Simulation summary

the reaction CCO* → CO* + C* on Mo(111) by harmonic transition-state theory on r2SCAN+rVV10//rev-vdW-DF2 (remark: the same calculation in rev-vdW-DF2 missed its lab check on barriers) -> lg(k_fwd/s⁻¹) at 200 °C 5.5, lg(k_fwd/s⁻¹) at 300 °C 6.9, lg(k_fwd/s⁻¹) at 400 °C 7.8, lg(k_rev/s⁻¹) at 300 °C, site-normalised, unit coverages 11.4
the reaction CH3CH2CH2* → CH3CH2CH* + H* on Ru(0001) by harmonic transition-state theory on optB88-vdW//rev-vdW-DF2 (remark: the same calculation in rev-vdW-DF2 missed its lab check on barriers) -> lg(k_fwd/s⁻¹) at 200 °C 11.3, lg(k_fwd/s⁻¹) at 300 °C 11.7, lg(k_fwd/s⁻¹) at 400 °C 11.9, lg(k_rev/s⁻¹) at 300 °C, site-normalised, unit coverages 6.6